## YNiAl2 (P4/mmm)
r²SCAN results
remark: doubtful: the cell and its end members may not have kept one structure
energy of mixing from YAl and NiAl in the Pm-3m structure: 277.2 meV/atom